Q: What does LDA give for Ba3Mn3Zn3Se8S [C2/m] (close pair) (remark: not the ground state; doubtful: it includes the strain energy of another functional's geometry)?
A: The pairwise interaction energy ΔE_int (positive = repulsive) is -0.005 eV.